Relaxed structures from a DFT study of Al(CH3)2 adsorbed on Al/Rh-terminated RhAl(110) precovered with 5.9 Cl per nm²

They can include metastable forms and reference structures, such as a clean host or a free molecule. Learned potentials proposed many of the starting structures, and made any amorphous part.

A slab (Al33C2Cl6H6Rh32), relaxed in rev-vdW-DF2 with the first 32 atoms held:
79
Lattice="10.3569 0 0 -3.4523 9.7646 0 0 0 25" pbc="T T F"
Rh 0.863 1.221 6
Al 3.452 1.221 6
Rh 6.042 1.221 6
Al 8.631 1.221 6
Al 0 3.662 6
Rh 2.589 3.662 6
Al 5.178 3.662 6
Rh 7.768 3.662 6
Rh -0.863 6.103 6
Al 1.726 6.103 6
Rh 4.315 6.103 6
Al 6.905 6.103 6
Al -1.726 8.544 6
Rh 0.863 8.544 6
Al 3.452 8.544 6
Rh 6.042 8.544 6
Al 0 0 8.114
Rh 2.589 0 8.114
Al 5.178 0 8.114
Rh 7.768 0 8.114
Rh -0.863 2.441 8.114
Al 1.726 2.441 8.114
Rh 4.315 2.441 8.114
Al 6.905 2.441 8.114
Al -1.726 4.882 8.114
Rh 0.863 4.882 8.114
Al 3.452 4.882 8.114
Rh 6.042 4.882 8.114
Rh -2.589 7.324 8.114
Al 0 7.324 8.114
Rh 2.589 7.324 8.114
Al 5.179 7.324 8.114
Rh 0.871 1.226 10.191
Al 8.611 1.23 10.238
Rh 6.016 1.26 10.227
Rh 2.618 3.647 10.237
Al 0.009 3.668 10.219
Rh 7.758 3.671 10.228
Rh -0.867 6.103 10.19
Al 1.727 6.105 10.197
Rh 4.326 6.099 10.208
Al 6.901 6.093 10.204
Al -1.735 8.541 10.213
Al 3.441 8.549 10.212
Rh 6.019 8.546 10.178
Rh 0.847 8.552 10.184
Al 3.447 1.231 10.27
Al 5.176 3.659 10.304
Rh 2.492 0.011 12.228
Rh 7.667 0.016 12.23
Rh 9.457 2.503 12.213
Rh 0.822 4.972 12.195
Rh 7.645 7.347 12.173
Rh 2.518 7.36 12.17
Al 5.131 0.021 12.339
Al 10.304 0.007 12.311
Rh 5.982 4.902 12.323
Al -1.679 4.887 12.413
Al 3.459 4.892 12.395
Al -0.048 7.344 12.417
Al 1.696 2.437 12.456
Rh 4.263 2.443 12.5
Al 5.128 7.342 12.46
Al 6.932 2.424 12.56
Cl 2.256 5.552 14.286
Cl 7.731 5.828 14.294
Cl 0.402 2.275 14.397
Cl -0.279 8.46 14.416
Cl 4.814 8.553 14.411
Al 5.263 3.694 14.539
H 3.311 1.177 14.616
C 3.797 2.149 14.729
Cl 7.149 2.441 14.98
H 3.052 2.826 15.172
H 4.577 1.922 15.489
H 4.913 5.923 15.821
C 5 4.862 16.093
H 4.093 4.583 16.651
H 5.865 4.757 16.766

A slab (Al33C2Cl6H6Rh32), relaxed in rev-vdW-DF2 with the first 32 atoms held:
79
Lattice="10.3569 0 0 -3.4523 9.7646 0 0 0 25" pbc="T T F"
Rh 0.863 1.221 6
Al 3.452 1.221 6
Rh 6.042 1.221 6
Al 8.631 1.221 6
Al 0 3.662 6
Rh 2.589 3.662 6
Al 5.178 3.662 6
Rh 7.768 3.662 6
Rh -0.863 6.103 6
Al 1.726 6.103 6
Rh 4.315 6.103 6
Al 6.905 6.103 6
Al -1.726 8.544 6
Rh 0.863 8.544 6
Al 3.452 8.544 6
Rh 6.042 8.544 6
Al 0 0 8.114
Rh 2.589 0 8.114
Al 5.178 0 8.114
Rh 7.768 0 8.114
Rh -0.863 2.441 8.114
Al 1.726 2.441 8.114
Rh 4.315 2.441 8.114
Al 6.905 2.441 8.114
Al -1.726 4.882 8.114
Rh 0.863 4.882 8.114
Al 3.452 4.882 8.114
Rh 6.042 4.882 8.114
Rh -2.589 7.324 8.114
Al 0 7.324 8.114
Rh 2.589 7.324 8.114
Al 5.179 7.324 8.114
Rh 0.839 1.223 10.195
Al 3.448 1.223 10.191
Rh 6.034 1.216 10.178
Al 8.621 1.219 10.236
Rh 2.578 3.684 10.195
Rh 7.753 3.67 10.195
Rh -0.876 6.114 10.195
Al 1.724 6.113 10.236
Rh 4.327 6.095 10.236
Al 3.459 8.54 10.22
Rh 6.053 8.536 10.236
Rh 0.865 8.552 10.178
Al -0.022 3.677 10.251
Al 5.17 3.666 10.252
Al 6.903 6.104 10.276
Al -1.733 8.55 10.252
Rh 7.685 0.034 12.216
Rh 2.56 0.09 12.204
Rh 4.222 2.438 12.203
Rh 2.529 7.391 12.216
Al 6.841 2.434 12.346
Al 1.65 2.495 12.289
Rh 9.378 2.479 12.266
Rh 6.023 4.864 12.338
Rh 0.789 4.979 12.266
Rh -2.579 7.347 12.339
Al -0.014 7.386 12.346
Al 5.176 0.002 12.425
Al 3.445 4.859 12.449
Al 8.617 4.892 12.388
Al 5.221 7.293 12.41
Al 0.02 0.017 12.451
Cl 4.099 0.759 14.325
Cl 4.173 8.031 14.3
Cl -0.295 1.25 14.385
Cl 2.18 4.742 14.384
Cl 5.862 4.644 14.825
Cl -2.446 7.576 14.828
H -0.887 4.358 15.012
C -1.272 4.579 16.022
Al 7.478 5.695 16.078
H 8.897 3.605 16.505
H -0.448 5.067 16.569
H 5.68 6.93 17.438
C 6.564 6.324 17.686
H 6.226 5.479 18.307
H 7.23 6.943 18.308

A slab (Al33C2Cl6H6Rh32), relaxed in rev-vdW-DF2 with the first 32 atoms held:
79
Lattice="10.3569 0 0 -3.4523 9.7646 0 0 0 25" pbc="T T F"
Rh 0.863 1.221 6
Al 3.452 1.221 6
Rh 6.042 1.221 6
Al 8.631 1.221 6
Al 0 3.662 6
Rh 2.589 3.662 6
Al 5.178 3.662 6
Rh 7.768 3.662 6
Rh -0.863 6.103 6
Al 1.726 6.103 6
Rh 4.315 6.103 6
Al 6.905 6.103 6
Al -1.726 8.544 6
Rh 0.863 8.544 6
Al 3.452 8.544 6
Rh 6.042 8.544 6
Al 0 0 8.114
Rh 2.589 0 8.114
Al 5.178 0 8.114
Rh 7.768 0 8.114
Rh -0.863 2.441 8.114
Al 1.726 2.441 8.114
Rh 4.315 2.441 8.114
Al 6.905 2.441 8.114
Al -1.726 4.882 8.114
Rh 0.863 4.882 8.114
Al 3.452 4.882 8.114
Rh 6.042 4.882 8.114
Rh -2.589 7.324 8.114
Al 0 7.324 8.114
Rh 2.589 7.324 8.114
Al 5.179 7.324 8.114
Rh 0.847 1.234 10.193
Al 3.453 1.229 10.235
Rh 6.05 1.211 10.239
Rh 7.775 3.648 10.217
Al -0.009 3.666 10.232
Rh 2.597 3.667 10.169
Al 5.186 3.66 10.22
Rh -0.886 6.121 10.202
Al 1.723 6.104 10.195
Rh 4.31 6.096 10.191
Al 6.891 6.105 10.237
Al -1.74 8.563 10.245
Rh 0.854 8.56 10.206
Rh 6.022 8.555 10.195
Al 8.625 1.219 10.276
Al 3.442 8.545 10.259
Rh 4.258 2.514 12.213
Rh 0.85 4.911 12.172
Rh 5.979 4.906 12.232
Rh 2.472 7.316 12.22
Rh 2.513 0.098 12.258
Rh -0.864 2.48 12.33
Al 1.713 2.496 12.346
Rh 7.651 7.401 12.251
Rh 4.295 9.748 12.343
Al 10.334 0.036 12.386
Al 6.941 2.413 12.413
Al -1.734 4.919 12.371
Al 3.446 4.889 12.447
Al 5.127 7.31 12.357
Al -0.072 7.354 12.362
Al 1.714 9.733 12.459
Cl 5.963 3.244 14.314
Cl -1.463 6.488 14.282
Cl 2.583 5.828 14.369
Cl 0.46 9.757 14.393
Cl -0.721 2.764 14.812
Cl 4.129 9.588 14.836
H -2.637 9.297 15.012
C -3.009 9.536 16.024
Al 9.194 0.889 16.073
H 7.163 8.57 16.524
H 1.276 0.265 16.552
H 7.407 2.147 17.424
C 8.288 1.538 17.678
H 7.945 0.701 18.306
H 8.958 2.159 18.293

A slab (Al33C2Cl6H6Rh32), relaxed in rev-vdW-DF2 with the first 32 atoms held:
79
Lattice="10.3569 0 0 -3.4523 9.7646 0 0 0 25" pbc="T T F"
Rh 0.863 1.221 6
Al 3.452 1.221 6
Rh 6.042 1.221 6
Al 8.631 1.221 6
Al 0 3.662 6
Rh 2.589 3.662 6
Al 5.178 3.662 6
Rh 7.768 3.662 6
Rh -0.863 6.103 6
Al 1.726 6.103 6
Rh 4.315 6.103 6
Al 6.905 6.103 6
Al -1.726 8.544 6
Rh 0.863 8.544 6
Al 3.452 8.544 6
Rh 6.042 8.544 6
Al 0 0 8.114
Rh 2.589 0 8.114
Al 5.178 0 8.114
Rh 7.768 0 8.114
Rh -0.863 2.441 8.114
Al 1.726 2.441 8.114
Rh 4.315 2.441 8.114
Al 6.905 2.441 8.114
Al -1.726 4.882 8.114
Rh 0.863 4.882 8.114
Al 3.452 4.882 8.114
Rh 6.042 4.882 8.114
Rh -2.589 7.324 8.114
Al 0 7.324 8.114
Rh 2.589 7.324 8.114
Al 5.179 7.324 8.114
Rh 0.874 1.214 10.216
Rh 6.043 1.214 10.22
Al 8.627 1.227 10.222
Al 0.009 3.653 10.22
Rh 2.596 3.664 10.225
Al 5.164 3.663 10.209
Rh 7.759 3.675 10.201
Rh -0.859 6.097 10.207
Al 1.712 6.099 10.223
Rh 4.299 6.108 10.177
Al 6.896 6.093 10.23
Al -1.73 8.534 10.237
Rh 6.052 8.544 10.196
Rh 0.864 8.553 10.186
Al 3.461 8.57 10.239
Al 3.469 1.204 10.263
Rh -0.846 2.416 12.191
Rh 4.381 2.433 12.229
Rh 6.017 4.84 12.202
Rh 0.797 4.889 12.237
Rh 7.676 7.304 12.232
Rh 2.603 7.364 12.246
Rh -0.816 9.653 12.257
Rh 4.399 9.76 12.254
Al 1.798 2.385 12.388
Al 6.896 2.448 12.389
Al 8.628 4.87 12.446
Al 3.385 4.978 12.425
Al 0.058 7.294 12.375
Al 5.129 7.332 12.396
Al -3.429 9.75 12.476
Al 1.725 9.755 12.694
Cl 7.994 1.803 14.308
Cl 1.136 3.451 14.305
Cl 4.498 4.13 14.282
Cl 8.155 5.964 14.407
Cl -2.172 9.762 14.412
Al 2.828 7.622 14.811
Cl 1.744 9.759 15.021
H 5.385 7.096 15.204
H 5.113 8.855 15.289
H 0.582 6.436 15.531
C 4.668 7.876 15.521
C 1.612 6.526 15.908
H 2.014 5.511 16.047
H 4.599 7.794 16.621
H 1.567 7.012 16.899

A slab (Al33C2Cl6H6Rh32), relaxed in rev-vdW-DF2 with the first 32 atoms held:
79
Lattice="10.3569 0 0 -3.4523 9.7646 0 0 0 25" pbc="T T F"
Rh 0.863 1.221 6
Al 3.452 1.221 6
Rh 6.042 1.221 6
Al 8.631 1.221 6
Al 0 3.662 6
Rh 2.589 3.662 6
Al 5.178 3.662 6
Rh 7.768 3.662 6
Rh -0.863 6.103 6
Al 1.726 6.103 6
Rh 4.315 6.103 6
Al 6.905 6.103 6
Al -1.726 8.544 6
Rh 0.863 8.544 6
Al 3.452 8.544 6
Rh 6.042 8.544 6
Al 0 0 8.114
Rh 2.589 0 8.114
Al 5.178 0 8.114
Rh 7.768 0 8.114
Rh -0.863 2.441 8.114
Al 1.726 2.441 8.114
Rh 4.315 2.441 8.114
Al 6.905 2.441 8.114
Al -1.726 4.882 8.114
Rh 0.863 4.882 8.114
Al 3.452 4.882 8.114
Rh 6.042 4.882 8.114
Rh -2.589 7.324 8.114
Al 0 7.324 8.114
Rh 2.589 7.324 8.114
Al 5.179 7.324 8.114
Rh 0.853 1.221 10.197
Al 3.456 1.22 10.194
Rh 6.05 1.222 10.18
Al 8.632 1.222 10.215
Al -0.013 3.659 10.22
Rh 2.581 3.669 10.194
Al 5.173 3.669 10.218
Rh 7.751 3.659 10.203
Rh -0.871 6.115 10.195
Al 1.724 6.107 10.241
Rh 4.303 6.126 10.222
Rh 0.878 8.536 10.228
Al -1.728 8.558 10.227
Rh 6.035 8.553 10.215
Al 6.879 6.12 10.252
Al 3.443 8.523 10.251
Rh 2.548 0.096 12.191
Rh 4.282 2.452 12.156
Rh 9.385 2.471 12.223
Rh 0.747 4.932 12.203
Rh 5.925 4.923 12.249
Rh 7.704 7.413 12.237
Rh 4.244 9.738 12.246
Al 8.57 4.902 12.337
Rh 2.541 7.309 12.345
Al 5.199 0.012 12.414
Al 1.681 2.476 12.371
Al 3.399 4.884 12.401
Al 10.34 0.031 12.48
Al 6.877 2.438 12.499
Al -0.045 7.336 12.456
Al 5.2 7.352 12.702
Cl 4.006 0.646 14.302
Cl 1.949 3.944 14.275
Cl -0.297 1.315 14.405
Cl 6.532 3.728 14.424
Cl -1.328 7.151 14.396
Al 3.917 8.792 14.618
H 5.719 6.426 14.759
Cl 2.213 7.273 14.808
C 5.431 7.448 15.061
H 6.359 8.005 15.255
H 6.741 1.274 15.789
H 4.925 7.271 16.031
C 7.155 0.306 16.098
H 8.127 0.489 16.579
H 3.018 9.627 16.839

A slab (Al32Cl6Rh32), relaxed in rev-vdW-DF2 with the first 32 atoms held:
70
Lattice="10.3569 0 0 -3.4523 9.7646 0 0 0 25" pbc="T T F"
Rh 0.863 1.221 6
Al 3.452 1.221 6
Rh 6.042 1.221 6
Al 8.631 1.221 6
Al 0 3.662 6
Rh 2.589 3.662 6
Al 5.178 3.662 6
Rh 7.768 3.662 6
Rh -0.863 6.103 6
Al 1.726 6.103 6
Rh 4.315 6.103 6
Al 6.905 6.103 6
Al -1.726 8.544 6
Rh 0.863 8.544 6
Al 3.452 8.544 6
Rh 6.042 8.544 6
Al 0 0 8.114
Rh 2.589 0 8.114
Al 5.178 0 8.114
Rh 7.768 0 8.114
Rh -0.863 2.441 8.114
Al 1.726 2.441 8.114
Rh 4.315 2.441 8.114
Al 6.905 2.441 8.114
Al -1.726 4.882 8.114
Rh 0.863 4.882 8.114
Al 3.452 4.882 8.114
Rh 6.042 4.882 8.114
Rh -2.589 7.324 8.114
Al 0 7.324 8.114
Rh 2.589 7.324 8.114
Al 5.179 7.324 8.114
Rh 0.863 1.237 10.205
Al 3.439 1.235 10.25
Rh 6.041 1.237 10.205
Al 0.001 3.669 10.245
Rh 2.588 3.662 10.225
Al 5.179 3.669 10.244
Rh 7.766 3.662 10.225
Rh -0.873 6.102 10.197
Al 1.72 6.105 10.208
Rh 4.306 6.102 10.197
Al 6.898 6.105 10.208
Al -1.737 8.548 10.218
Rh 0.842 8.55 10.185
Al 3.441 8.547 10.218
Rh 6.021 8.55 10.184
Al 8.618 1.235 10.25
Rh 2.477 0.033 12.234
Rh 7.655 0.032 12.235
Rh 0.803 4.986 12.218
Rh 5.982 4.985 12.218
Rh 2.502 7.365 12.181
Rh 7.679 7.366 12.183
Al 5.117 0.021 12.328
Al 10.296 0.022 12.328
Rh 4.252 2.516 12.262
Rh 9.43 2.517 12.263
Al -1.711 4.892 12.45
Al 3.468 4.891 12.45
Al -0.053 7.362 12.441
Al 5.125 7.362 12.442
Al 1.72 2.447 12.524
Al 6.898 2.446 12.524
Cl 2.362 5.638 14.314
Cl 7.547 5.644 14.315
Cl 0.407 2.348 14.429
Cl 5.583 2.345 14.429
Cl -0.24 8.633 14.381
Cl 4.921 8.625 14.383
